First-principles data

formula & space group & system & method & remark & CBM depth below vacuum [eV] \\
\hline
zinc-blende AlP & F-43m & (110) surface, 17.5 Å film & PBE & - & 4.52 \\
LaAgO$_{2}$ & R$\bar{3}$m & (11$\bar{2}$0) slab, 7.7 Å slab & HSE06@PBE & - & 1.61 \\
Ga2AlSbAs2 & Imm2 & (100) surface, 4.1 Å film & PBEsol & - & 3.97 \\
SnBiSbTe$_{4}$ & R3m & free-standing 2D crystal, 2L & rev-vdW-DF2 & doubtful & 4.61 \\
LaTeF & P4/nmm & (100) surface, 4.3 Å film & PBEsol & - & 3.40 \\
Hg2SSe & P3m1 & (11-20) surface, 8.5 Å film & PBE & - & 4.59 \\
Bi$_{4}$Te$_{3}$Se$_{3}$ & - & point defect $\mathrm{Te_{Se}}^{0}$ (3-fold site) in a sheet, supercell size: 20 atoms & r2SCAN & doubtful & 4.67 \\
Sr3CaCd4Br16 & - & sheet & HSE06 & - & 3.78 \\